Calculated properties

With DFT-r2SCAN, we obtain for Mg2MnGa3 in Cmcm a maximum local moment m_max of 3.18 μ_B, a magnetic polarization J of 0.00 T, a modulus of the electron spin polarization P(EF) of 0.00 % and an E(lowest non-FM order) − E(FM) of -54 meV per magnetic atom.
With DFT-r2SCAN, we obtain for TiTa2O6 in P4_2/mnm a maximum local moment m_max of 0.90 μ_B, a magnetic polarization J of 0.00 T, a modulus of the electron spin polarization P(EF) of 0.00 % and an E(lowest non-FM order) − E(FM) of -36 meV per magnetic atom.
Calculations on Al2Te2Se in Imm2 with DFT-r2SCAN yield a K0 of 26 GPa.
With DFT-r2SCAN, we obtain for NbV2C(041) surface in Cmcm a workfunction of 3.9 eV.
Calculations on Mg3NF3 in Pm-3m with the RPA on formation and cohesion (on r²SCAN's orbitals) yield a RPA cohesive energy of 4.38 eV per atom and a random-phase-approximation (RPA) formation energy of -2.80 eV per atom.
Calculations on RbZnBi in P63/mmc with r²SCAN+rVV10 yield an energy difference (half-Heusler minus reference structure) of 295 meV per atom.
With r²SCAN+rVV10, we obtain for Sr3Zr2O7 in I4/mmm a calculated density of 5.20 g/cc, an energy above the convex hull of competing phases of 41 meV per atom and a cohesive energy (E_coh) of 6.66 eV per atom.
Calculations on double perovskite Sr2YSbO6(111) surface with DFT-r2SCAN yield a γ_surf of 1.3 J/m^2.
With DFT-r2SCAN, we obtain for Cu2SnS3 in Cc a shear modulus of 29 GPa and a Young's modulus (Y) of 78 GPa.
Calculations on Fe3Co4Ge2 in P-3m1 with r²SCAN+DMFT at 600 K with a fixed double counting, paramagnetic yield a DMFT bandgap Eg in the PM phase of 0.0 eV, a maximum root-mean-square z component of the instantaneous local moment in DMFT of 2.76 μ_B and a largest long-time local moment (z component, paramagnetic DMFT) of 2.55 μ_B.
With DFT-r2SCAN, we obtain for Li2BiTe3 in P-1 a magnetization M of 0.0 μB per atom.
With DFT-r2SCAN, we obtain for α-DyAl3 a calculated density of 5.30 g/cc, an energy above the convex hull of competing phases of 6 meV per atom and a Fermi-level density of states of 0.23 per eV per atom. Experimentally, DyAl3 (phase not stated) has a density of 5.267 g/cm³ (X-ray density).
With DFT-r2SCAN, we obtain for Na2PtH6 in Fm-3m a calculated density of 4.28 g/cc, an energy above the convex hull of competing phases of -87 meV per atom and a cohesive energy (E_coh) of 2.86 eV per atom.
Calculations on Ti2MnFe3(11-21) surface in P6_3/mmc with DFT-r2SCAN yield a γ_surf of 2.5 J/m^2.
Calculations on Li9Mn10O20 in P-1 with r²SCAN+U yield a shear modulus of 64 GPa and a Young's modulus (Y) of 159 GPa.
With diffusion Monte Carlo on cohesion (with LDA's fixed nodes), we obtain for Ca3Al2O6 in I4/mmm a cohesive energy E_coh from diffusion quantum Monte Carlo of 5.93 eV per atom.